{"compound": "MgCd2Cl6", "system": "neutral Cl vacancy (next to 3 Cd) in a sheet, 27-atom cell", "method": "HSE06 hybrid DFT", "out-of-plane distance between the outermost atoms [Å]": 3.013, "average outward breathing displacement of the defect's nearest neighbours [Å]": -0.035, "maximum host-atom displacement [Å]": 0.403}
{"compound": "Sn₂Ga₃Co₅", "space_group": "P2₁/m", "method": "DFT (PBEsol)", "remark": "doubtful: it relaxed to a cell whose proportions differ from the given one's by over 8%", "near-Fermi-level density of states (DOS, window half-width ≈ 0.4 eV) [states/eV per atom]": 1.074}
{"compound": "RuNiCu9Al", "space_group": "P3m1", "system": "neutral Cu vacancy (next to 3 Al, 10 Cu and 1 Ru), 36-atom cell, from the pure elements", "method": "optB88-vdW", "remark": "doubtful: it includes the strain energy of another functional's geometry", "E_form [eV]": 0.32}
{"compound": "PtNiPd₄", "space_group": "P1", "method": "HSE06 hybrid DFT", "total magnetic moment per atom [μB per atom]": 0.50}
{"compound": "RuYSi", "space_group": "P4/nmm", "system": "(100) facet, film thickness 10.4 Å", "method": "HSE06 hybrid DFT", "calculated Eg [eV]": 0.00}
{"compound": "InAu₄P₁₀", "space_group": "R3m", "system": "V(P)⁰ defect (site 3 of 4), cell size N_atoms = 30", "method": "r²SCAN-L", "near-Fermi-level density of states (DOS, window half-width ≈ 0.4 eV) [states/eV per atom]": 0.262}
{"compound": "PdCuF6", "space_group": "R-3", "system": "Cd substituting for Cu, 1 in 4", "method": "HSE06 hybrid DFT", "net spin magnetic moment per cell [Bohr magnetons]": 3, "largest local spin magnetic moment μ_spin [Bohr magnetons]": 0.871}
{"compound": "TaPtSe5", "space_group": "Cmcm", "system": "sheet, 2 layers", "method": "HSE06+D3(BJ)", "remark": "doubtful", "work function [eV]": 5.67}
{"compound": "ZnCuSr", "space_group": "P-62m", "method": "WC", "near-Fermi-level density of states (DOS, window half-width ≈ 0.4 eV) [states/eV per atom]": 0.579}
{"compound": "CrFe3Ir4", "space_group": "I4/mmm", "method": "PET-OMat-S (machine-learned potential)", "lowest optical phonon frequency at Γ (imaginary shown as negative) [1/cm]": 103.8}
{"compound": "FeRuLa₂Si₄", "space_group": "Amm2", "system": "V(Ru)⁰ defect, cell size N_atoms = 32", "method": "OFR2", "near-Fermi-level density of states (DOS, window half-width ≈ 0.4 eV) [states/eV per atom]": 0.564}
{"compound": "Zn₂BeMgTe₄", "space_group": "Pm", "method": "DFT (PBEsol)", "theoretical density [g/cm3]": 5.064, "⟨dNN⟩ [Å]": 2.557, "a [Å]": 6.101, "unit cell dimension b [Å]": 4.247, "lattice parameter c [Å]": 8.535, "conventional unit cell angle β [°]": 90.03}
{"compound": "BiIn₂Te", "space_group": "Cmcm", "system": "(001) facet, film thickness 6.1 Å", "method": "DFT (PBEsol)", "remark": "doubtful", "near-Fermi-level density of states (DOS, window half-width ≈ 0.2 eV) [states/eV per atom]": 0.426}
{"compound": "NiPtCa₂N", "space_group": "P4/mmm", "method": "r2SCAN meta-GGA", "a [Å]": 4.969, "lattice parameter c [Å]": 3.502}
{"compound": "Al₃AgNi", "space_group": "R3m", "system": "(11-20) facet, film thickness 5.7 Å", "method": "EAM (force field)", "surface energy [J m-2]": 1.15}
{"compound": "Cs₃F₂Cl", "space_group": "P-3m1", "system": "(10-10) facet, film thickness 11.4 Å", "method": "HISS", "calculated Eg [eV]": 5.93}
{"compound": "Bi5SbSe3Te6", "system": "neutral Se-on-Te antisite (site 4 of 6) in a sheet, 30-atom cell, from the pure elements", "method": "DFT (PBEsol)", "E_form [eV]": -0.18}
{"compound": "Sn₆Pd₄La", "system": "(001)-cut slab, ~10 Å thick, indexed on the ordered crystal's axes, outermost Sn replaced by In", "method": "r2SCAN meta-GGA", "near-Fermi-level density of states (DOS, window half-width ≈ 0.2 eV) [states/eV per atom]": 0.557}
{"compound": "CuPbF₄", "space_group": "C2/m", "system": "(010) facet, film thickness 5.7 Å", "method": "DFT (PBEsol)", "remark": "doubtful: the cells may differ in a second way, such as a distortion that only some of them made, so their differences needn't come from the stated change", "calculated Eg [eV]": 0.81}
{"compound": "ordered Cd₀.₅Hg₀.₅S", "space_group": "I-42d", "system": "V(S)⁰ defect, 32-atom host supercell, chemical potentials taken from the elemental phases", "method": "r2SCAN meta-GGA", "E_form [eV]": 1.90}
{"compound": "antiperovskite Na₃TeH", "method": "HSE06 hybrid DFT", "incompressibility [GPa]": 26}
{"compound": "SnMn₂S₆", "space_group": "C2/m", "system": "free-standing 2D crystal, 1L", "method": "r²SCAN+rVV10", "ionization potential [eV]": 6.44}
{"compound": "ordered Ge₀.₆₈₇₅Si₀.₃₁₂₅", "space_group": "P3m1", "system": "V(Ge)⁰ defect (site 11 of 11), Si-rich case, periodic cell with 48 atoms", "method": "PET-OMat-S (machine-learned potential)", "E_form [eV]": 2.28}
{"compound": "Cu₃Ag₄", "space_group": "I4mm", "system": "Oᵢ⁰ defect, Ag-rich case, periodic cell with 35 atoms", "method": "SOGGA", "remark": "doubtful: it includes the strain energy of another functional's geometry", "E_form [eV]": -0.56}